compound, system, theory, remark, emission width at 0 K (electron capture at charge +2) [eV]
baddeleyite-type HfO2, "C on the O site (C_O), on the O site with 3 Hf neighbours at a mean 2.08 Å, net spin 0 μB at charge +2 and 1 μB at charge +1, in a metastable form at charge +2", HISS, one charge is never the lowest (negative U); the spin is unsure; a lower electronic state was found; such values missed their lab check, 0.57